{"compound": "pseudomorphic Al0.25Ga0.75N on GaN(0001)", "system": "N atom (bonded to 1 Al at 1.90 Å and 3 Ga at 1.94 to 1.98 Å; 3.2 Å from the defect's centre; 1.0 Å into the Al0.25Ga0.75N from the interface at the Ga face (0001) of GaN) at an N vacancy (charge +1; 1.0 Å into the Al0.25Ga0.75N from the interface at the Ga face (0001) of GaN) in a stack", "method": "HSE06", "remark": "one small model of the interface; the alloy is an ordered stand-in", "q_N (IAO, ground state) [e]": -0.90}